With hybrid DFT (HSE06), we obtain for Sn₃NiBa (I4mm, No. 107) (-1% (001) biaxial strain) (remark: without LO-TO splitting) an ω_max(Γ) of 194 cm^-1. Calculations on YPt2Cu (P4/mmm) with N12 (remark: without LO-TO splitting) yield an ω_max(Γ) of 204 cm^-1. Calculations on ZrV2B2 (I4/mmm) with DFT-PBEsol (remark: without LO-TO splitting) yield an ω_max(Γ) of 742 cm^-1. With DFT-PBEsol, we obtain for GaK₂H₅ (P4/mmm, No. 123) (constrained to the K₂AlH₅ lattice) (remark: without LO-TO splitting) an ω_max(Γ) of 1416 cm^-1.